DFT results

α-quartz silica, Zr<sub>Si</sub>–V<sub>O</sub> complex, spin-polarized, total moment 0 μB at charge state +2 and 1 μB at charge state +1, not the lowest-energy structure but a metastable one at charge state +2 by DD-r2SCAN (remark: one charge is never the lowest (negative U); one vibration describes it poorly; such values missed their lab check) => HR factor, q = +2, starting at the q = +1 geometry 68, energy of the effective phonon mode at charge +2, 1D configuration coordinate for the +2/+1 transition 55 meV, HR factor, q = +1, starting at the q = +2 geometry 40, energy of the effective phonon mode at charge +1, 1D configuration coordinate for the +2/+1 transition 31 meV, 0 K emission peak width (FWHM) for capture of a CBM electron by the +2 charge state 0.49 eV, emission FWHM at 0 K for hole capture in charge state +1 0.65 eV